Simulation summary

compound & space group & case & functional & remark & result \\
\hline
Ni$_{2}$GeSi & Pmc2$_{1}$, no. 26 & uniaxially strained by -3% along [100] & GGA-PBEsol & - & average volume per atom 12.4 Å³ per atom \\
Ni$_{2}$Hg$_{3}$P$_{10}$ & R3m, no. 160 & - & GGA-PBE & - & largest single-site spin moment (m$_{max}$) 0.000 μB \\
HfSSe & P6$_{3}$mc, no. 186 & - & PBE+D3(BJ) & doubtful & lattice parameter c 12.00 Å \\
ZnBi$_{2}$O$_{6}$ & P4$_{2}$/mnm, no. 136 & ε$_{biax}$ = +3% in the (001) plane, all other strains zero & GGA-PBE & - & mean NN distance 2.150 Å; shortest center-to-vertex distance in the O coordination polyhedron 2.140 Å; distance from oxygen to the furthest atom in its first coordination sphere 2.221 Å \\